DFT results

Calculations on chalcopyrite AgGaTe₂ with LDA yield a frequency of the lowest Γ-point optical mode (negative values denote imaginary frequencies) of 26.93 cm^-1. Experimentally, GaP (F-43m) has a smallest direct gap of 2.9 eV (0 K). Calculations on GaP with GW (G0W0@PBE) yield a theoretical smallest valence-to-conduction band gap at the same k-point of 2.767 eV.